DFT results

Task: estimate the DFT-PBEsol result for HgFeRh₄Al₂ in P4/mmm (remark: without LO-TO splitting).
Answer: highest optical phonon frequency at Γ 324 cm^-1

Task: estimate the hybrid DFT (HSE06) result for Ir₅GaAl₄ in P4/mmm (remark: without LO-TO splitting).
Answer: highest optical phonon frequency at Γ 451 cm^-1